DFT results

Calculations on SnRu4Sc3 in Im-3m with r2SCAN meta-GGA yield a density of 8.43 g/cm³, an energy relative to competing phases of -34 meV per atom, an E_coh per atom of 5.64 eV per atom and a D(E_F) of 0.57 per eV per atom.
Calculations on PdNa2S2 in Cmc21 with DFT (PBEsol) yield a density of 3.64 g/cm³ and an energy relative to competing phases of -26 meV per atom.